Simulation summary

## cubic perovskite CsCdF3
LDA results
ε(0): 10

## Sn3Si2C3 (Pm, no. 6)
PET-MAD-S 1.6 (machine-learned potential) results
lowest zone-center optical phonon frequency (negative if imaginary): 100.5 cm^-1